At the r2SCAN+rVV10//rev-vdW-DF2 level, the conversion of surface-bound BH$_{3}$ to surface-bound BH$_{2}$ and one H adatom on Ru(0001) with acac preadsorbed at an areal density of 2.5 nm⁻² (1.59 nm² cell, acac: acetylacetonate) (remark: the same calculation in rev-vdW-DF2 missed its lab check on clean surfaces' barriers; any barrier to entering the layer is left out; the top lies below the separated reactants or products) shows a transition-state energy relative to the gas-phase reactant of -2.79 eV.
At the RPBE//rev-vdW-DF2 level, the reaction cyclo[CH2CH2CH2CH2CH2CH2]* → cyclo[CH2CH2CH2CH2CH2CH]* + H* on Rh(111) shows a transition-state energy relative to the gas-phase reactant of 1.27 eV.
According to RPBE//rev-vdW-DF2, the reaction CH3C(CH2)OH* → CH3C(CH)OH* + H* on Cu(111) has a transition-state energy relative to the gas-phase reactant of 1.55 eV.
At the rev-vdW-DF2 level, MoO$_{2}$Br$_{2}$(a) → MoOBr$_{2}$(a) + O(a) on the Mo(110) surface with a preadsorbed bromine density of 3.6 atoms/nm² (periodic surface cell of 1.12 square nanometres) (remark: this method missed its lab check on clean surfaces' barriers; the layer rearranges into a higher form than its reference, and a lower one may exist) shows a transition-state energy relative to the gas-phase reactant of -4.12 eV and a ΔΔE_TS (covered − clean, each vs. gas phase) of 0.96 eV.
According to r2SCAN+rVV10//rev-vdW-DF2, the surface reaction Si$_{2}$H$_{6}$_ads → SiH$_{3}$SiH$_{2}$_ads + H_ads on tetragonal MoSi$_{2}$(110) terminated by both Mo and Si atoms (remark: the same calculation in rev-vdW-DF2 missed its lab check; it probably has a faster way to split) has a transition-state energy relative to the gas-phase reactant of -1.39 eV.
According to RPBE//rev-vdW-DF2, the reaction Al(CH3CH(CH2)CH3)3* → Al(CH3CH(CH2)CH3)2* + CH3CH(CH2)CH3* on Al-terminated θ-CuAl2(001) precovered with 1.6 acac per nm² (1.83 nm² cell, acac: acetylacetonate) (remark: only an estimate, as no saddle converged) has a transition-state energy relative to the gas-phase reactant of 1.81 eV.
According to optB88-vdW//rev-vdW-DF2, the elementary step AlCl2I* → AlClI* + Cl* at the Al/Ni-terminated (110) surface of NiAl (remark: the same calculation in rev-vdW-DF2 missed its lab check) has a transition-state energy relative to the gas-phase reactant of -1.37 eV.
According to optB88-vdW//rev-vdW-DF2, the reaction HCl* → Cl* + H* on Si-terminated CoSi2(111) precovered with 10.8 O per nm² (periodic surface cell of 1.12 square nanometres) (remark: the same calculation in rev-vdW-DF2 missed its lab check on clean surfaces' barriers; the layer has a lower arrangement that the search missed; the surface itself rearranges; the layer rearranges into a lower form than its reference; may include a further rebuilding of the surface; only an estimate, as no saddle converged; a reactant or product has no intact minimum) has a transition-state energy relative to the gas-phase reactant of -0.32 eV and a ΔΔE_TS (covered − clean, each vs. gas phase) of -0.33 eV.
At the RPBE//rev-vdW-DF2 level, dissociation of adsorbed SiI$_{4}$ into SiI$_{3}$* and I* on Si-terminated C54 TiSi$_{2}$(111) (remark: the saddle is mainly another motion than the bond's breaking) shows a transition-state energy relative to the gas-phase reactant of 0.58 eV.
According to rev-vdW-DF2, Ni/Si-terminated NiSi(111): SiH$_{3}$OC(CH$_{3}$)(CHC(CH$_{3}$)(O))* -> SiH$_{2}$OC(CH$_{3}$)(CHC(CH$_{3}$)(O))* + H* (remark: this method missed its lab check; the barrier may be too low, as DFT didn't follow the whole path) has a transition-state energy relative to the gas-phase reactant of -1.97 eV.
According to optB88-vdW//rev-vdW-DF2, the cleavage of the N,N'-dimethylacetamidinate ligand from AlH$_{2}$(Me-amd) adsorbed on Ir(111) (both fragments remaining adsorbed) (Me-amd: N,N'-dimethylacetamidinate) (remark: the same calculation in rev-vdW-DF2 missed its lab check) has a transition-state energy relative to the gas-phase reactant of -3.38 eV.
At the optB88-vdW//rev-vdW-DF2 level, the reaction AlH(CH3)Cl* → AlH(CH3)* + Cl* on Al/Ir-terminated IrAl(110) (remark: the same calculation in rev-vdW-DF2 missed its lab check; the top lies below the separated reactants or products) shows a transition-state energy relative to the gas-phase reactant of -2.68 eV.
According to RPBE//rev-vdW-DF2, the decomposition of adsorbed SiH$_{3}$OC(CH$_{3}$)(CHC(CH$_{3}$)(O)) to adsorbed acetylacetonate and adsorbed SiH$_{3}$ on the silicon-terminated (011) face of RhSi in the MnP structure (indexed with b < a < c) (acac: acetylacetonate) (remark: DFT didn't follow the whole path) has a transition-state energy relative to the gas-phase reactant of 0.58 eV.
According to RPBE//rev-vdW-DF2, decomposition of surface-bound CH$_{3}$CH(CH$_{3}$)CH(CH$_{3}$)CH$_{3}$ to CH$_{3}$CH(CH$_{3}$)C(CH$_{3}$)CH$_{3}$* and H* on Ru/Si-terminated CsCl-type RuSi (110) (remark: the barrier may be too low, as DFT didn't follow the whole path) has a transition-state energy relative to the gas-phase reactant of 2.23 eV.
At the RPBE//rev-vdW-DF2 level, SiClF$_{3}$* → SiClF$_{2}$* + F* on the Si-terminated NbSi$_{2}$(10$\bar{1}$2) surface shows a transition-state energy relative to the gas-phase reactant of 1.02 eV.
At the RPBE//rev-vdW-DF2 level, SiBr$_{3}$Cl* dissociation to SiBr$_{2}$Cl* + Br* over Si-terminated TiSi(210) (lattice constants b < c < a) (remark: the saddle is mainly another motion than the bond's breaking) shows a transition-state energy relative to the gas-phase reactant of 0.46 eV.